With r2SCAN+rVV10, we obtain for TiSiO4 [No. 65] a computed band gap of 1.49 eV.
With optB88-vdW, we obtain for a film with its surfaces parallel to the (001) planes of Hf3C2N (ca. 14 Å thick) a density of states within about 0.2 eV of the Fermi level of 0.159 states/eV per atom.